First-principles data

1. paraguanajuatite (Bi₂Se₃), F_Se, substitutional on Wyckoff letter c (multiplicity 6), bismuth coordination number 3, mean neighbour distance 2.85 Å: DD-RSH-CAM + a hydrogenic model with r2SCAN's band mass (remark: spin-orbit coupling matters here, and is left out; this method missed its lab check) (+1/0) CTL above the VBM 0.75 eV, (+1/0) CTL below the CBM 0.00 eV
2. clean Al(111) single-crystal surface, ordered monolayer of the alcohol C8H18O (R-OH → RO* + ½ H2, R = octyl), 4.15 molecules/nm², 2 per cell: r2SCAN+rVV10 on rev-vdW-DF2 geometries (remark: this kind of calculation missed its lab check; such changes were mostly too negative; a thicker slab binds a little more weakly) ΔWF upon coating -1.59 eV